formula, space group, method, energy of formation [eV/atom]
YTaN2O, Fmmm, GGA-PBEsol, -1.98